Simulation summary

When Ba3 O6 Rh1 Sr1 [R3̄c] (absolute temperature 300 K) is calculated with DFT-r2SCAN, the 50% quantile of the κL-weighted phonon frequency distribution is 55 cm-1 and the 90% quantile of the κL-weighted phonon frequency distribution is 161 cm-1.

We ran r2SCAN+rVV10 on rubidium tetrathiomolybdate [Pnma] (absolute temperature 300 K) and found that its 50% quantile of the κL-weighted phonon frequency distribution is 28 cm-1 and its 90% quantile of the κL-weighted phonon frequency distribution is 62 cm-1.

When SrLa2HfO6 [R3] (at 300 K) is calculated with DFT-r2SCAN, the 50% quantile of the κL-weighted phonon frequency distribution is 45 cm-1 and the 90% quantile of the κL-weighted phonon frequency distribution is 126 cm-1.

When Ag2ZnF8 [P21/c] (at 300 K) is calculated with DFT-r2SCAN, the 50% quantile of the κL-weighted phonon frequency distribution is 38 cm-1 and the 90% quantile of the κL-weighted phonon frequency distribution is 140 cm-1.

When wurtzite beryllium selenide (absolute temperature 600 K) is calculated with DFT-r2SCAN, the 50% quantile of the κL-weighted phonon frequency distribution is 124 cm-1 and the 90% quantile of the κL-weighted phonon frequency distribution is 174 cm-1.

When B4 O8 Th1 [C2/c] (absolute temperature 300 K) is calculated with DFT-r2SCAN, the 50% quantile of the κL-weighted phonon frequency distribution is 81 cm-1 and the 90% quantile of the κL-weighted phonon frequency distribution is 414 cm-1.

When Ge1 Pt1 Zr1 [F4̄3m] (absolute temperature 600 K) is calculated with DFT-r2SCAN, the 50% quantile of the κL-weighted phonon frequency distribution is 62 cm-1 and the 90% quantile of the κL-weighted phonon frequency distribution is 134 cm-1.

We ran DFT-r2SCAN on Ga1 Ho3 O6 [Cmc2₁] (absolute temperature 600 K) and found that its 50% quantile of the κL-weighted phonon frequency distribution is 55 cm-1 and its 90% quantile of the κL-weighted phonon frequency distribution is 153 cm-1.

When pyrite-type magnesium peroxide (absolute temperature 600 K) is calculated with DFT-r2SCAN, the 50% quantile of the κL-weighted phonon frequency distribution is 173 cm-1 and the 90% quantile of the κL-weighted phonon frequency distribution is 350 cm-1.

We ran r2SCAN+rVV10 on As1 La1 Sr1 Te1 [R3m] (absolute temperature 600 K) and found that its 50% quantile of the κL-weighted phonon frequency distribution is 58 cm-1 and its 90% quantile of the κL-weighted phonon frequency distribution is 100 cm-1.

We ran DFT-r2SCAN on Al2 Mg2 N4 Sr1 [Cm] (absolute temperature 600 K) and found that its 50% quantile of the κL-weighted phonon frequency distribution is 102 cm-1 and its 90% quantile of the κL-weighted phonon frequency distribution is 398 cm-1.

When Ca1 Co1 La1 Nb1 O6 [Pc] (absolute temperature 600 K) is calculated with r2SCAN+U, the 50% quantile of the κL-weighted phonon frequency distribution is 53 cm-1 and the 90% quantile of the κL-weighted phonon frequency distribution is 218 cm-1.

When RbHoO2 [R-3m] (at 600 K) is calculated with DFT-r2SCAN, the 50% quantile of the κL-weighted phonon frequency distribution is 83 cm-1 and the 90% quantile of the κL-weighted phonon frequency distribution is 165 cm-1.

We ran DFT-r2SCAN on B8 Cu1 Dy2 O16 [P2₁/c] (absolute temperature 600 K) and found that its 50% quantile of the κL-weighted phonon frequency distribution is 83 cm-1 and its 90% quantile of the κL-weighted phonon frequency distribution is 724 cm-1.

When Ca1 Cu1 Mn1 Te3 [P2₁/m] (absolute temperature 300 K) is calculated with r2SCAN+rVV10, the 50% quantile of the κL-weighted phonon frequency distribution is 31 cm-1 and the 90% quantile of the κL-weighted phonon frequency distribution is 78 cm-1.

We ran DFT-r2SCAN on delafossite AgRhO₂ [R3̄m] (absolute temperature 300 K) and found that its 50% quantile of the κL-weighted phonon frequency distribution is 131 cm-1 and its 90% quantile of the κL-weighted phonon frequency distribution is 242 cm-1.